Simulation summary

Q: What does GAM give for trigonal Mn<sub>4</sub>FeAl<sub>2</sub>O in P-3m1, trigonal?
A: The density of states within about 0.2 eV of the Fermi level is 0.658 states/eV per atom, the spin polarisation near the Fermi level is -58.89 % and the largest spin moment on one atom is 3.897 μB.

Q: What does r2SCAN give for rhombohedral Ce<sub>2</sub>SeH<sub>4</sub> in R-3m, rhombohedral?
A: The density of states within about 0.2 eV of the Fermi level is 0.883 states/eV per atom, the spin polarisation near the Fermi level is 99.90 % and the largest spin moment on one atom is 0.948 μB.

Task: estimate the r2SCAN result for tetragonal Ca<sub>2</sub>Ir<sub>4</sub>LiSi<sub>3</sub> in P-4m2, tetragonal.
Answer: density of states within about 0.2 eV of the Fermi level 0.315 states/eV per atom, shear modulus (Hill average) 62.33 GPa, Young's modulus (Hill average) 164.2 GPa, elastic constant C11 239.7 GPa, elastic constant C12 99.33 GPa and elastic constant C13 115.1 GPa

Experiment gives MnTe2 (pyrite, Pa-3) an ordered moment of 5 μB (for Mn).
Task: estimate the LDA result for orthorhombic manganese ditelluride (MnTe<sub>2</sub>) in Cmce, orthorhombic.
Answer: density of states within about 0.2 eV of the Fermi level 0.696 states/eV per atom, spin polarisation near the Fermi level -45.01 % and largest spin moment on one atom 2.282 μB

Q: What does WC give for tetragonal MnFeAl in I4mm, tetragonal?
A: The density of states within about 0.2 eV of the Fermi level is 0.929 states/eV per atom, the mean Fermi velocity is 1.565 10⁵ m/s, the spin polarisation near the Fermi level is 33.68 % and the largest spin moment on one atom is 0.406 μB.

Task: estimate the r2SCAN+D3(BJ) result for monoclinic Ta<sub>2</sub>Te<sub>3</sub> in C2/m, monoclinic (+1% biaxial strain in the (001) plane, other dimensions held).
Answer: density of states within about 0.2 eV of the Fermi level 0.314 states/eV per atom, energy relative to the unstrained cell 1.769 meV/atom and mean in-plane stress, positive in tension 1.109 GPa

Task: estimate the SOGGA11 result for trigonal plutonium sesquioxide (Pu<sub>2</sub>O<sub>3</sub>) in P-3m1, trigonal (+3.6% uniaxial strain along [11-20], other dimensions held) (remark: doubtful).
Answer: density of states within about 0.2 eV of the Fermi level 1.877 states/eV per atom and spin polarisation near the Fermi level 100 %

Q: What does PBEsol give for tetragonal RuPd<sub>3</sub>Ge<sub>2</sub>Si<sub>2</sub> in P4mm, tetragonal (-0.75% biaxial strain in the (001) plane)?
A: The density of states within about 0.2 eV of the Fermi level is 0.265 states/eV per atom, the spin polarisation near the Fermi level is 21.00 %, the largest spin moment on one atom is 0.437 μB, the energy relative to the unstrained cell is 1.423 meV/atom and the mean in-plane stress, positive in tension is -1.979 GPa.

Q: What does EV93 give for monoclinic VSnS<sub>3</sub>Se in Pm, monoclinic?
A: The density of states within about 0.2 eV of the Fermi level is 0.378 states/eV per atom, the spin polarisation near the Fermi level is 83.04 % and the largest spin moment on one atom is 1.186 μB.

Q: What does PBEsol give for orthorhombic CsInHgSe<sub>2</sub> in Cmme, orthorhombic?
A: The density of states within about 0.2 eV of the Fermi level is 0.107 states/eV per atom.

Task: estimate the r2SCAN+rVV10 result for rhombohedral LiRuSe<sub>3</sub> in R-3, rhombohedral.
Answer: density of states within about 0.2 eV of the Fermi level 0.756 states/eV per atom

Q: What does LDA give for orthorhombic CuPtNi<sub>2</sub>Al<sub>2</sub> in Amm2, orthorhombic (+1.6% uniaxial strain along [001], other dimensions held)?
A: The density of states within about 0.2 eV of the Fermi level is 0.448 states/eV per atom.

Q: What does TM give for trigonal BaPdPO<sub>6</sub> in P312, trigonal (remark: doubtful: the average over energy may be far from the value at the Fermi level itself, and can even change the other way)?
A: The density of states within about 0.2 eV of the Fermi level is 0.574 states/eV per atom.

Task: estimate the OFR2 result for Pd2Au2Sn in P3m1.
Answer: density of states within about 0.2 eV of the Fermi level 0.397 states/eV per atom

Q: What does WC give for NbAg3 in Pm-3m?
A: The density of states within about 0.2 eV of the Fermi level is 2.161 states/eV per atom and the mean Fermi velocity is 1.849 10⁵ m/s.

Q: What does vdW-DF-C09 give for Ag2Cu5 in I4/mmm (started as Immm)?
A: The density of states within about 0.2 eV of the Fermi level is 0.294 states/eV per atom.